First-principles data

DFT-PBEsol run on AlCoLa (No. 12), (001) surface, non-spin-polarized finished: electron work function = 2.62 eV
DFT (r2SCAN) run on Ca2ZnAl2GeSi2 (P3m1) finished: computed energy gap = 0.00 eV
DFT (r2SCAN) run on Be₄HfC₃ (No. 166) finished: mean atomic volume = 8.3 A^3/atom
r2SCAN+rVV10 run on InBi₃S₆ (No. 206) finished: formation enthalpy = -0.48 eV per atom